Computed values

formula  space group  functional  calculated bandgap [eV]
SrAu₂Sn₂  P4/nmm  HISS+SOC  0.00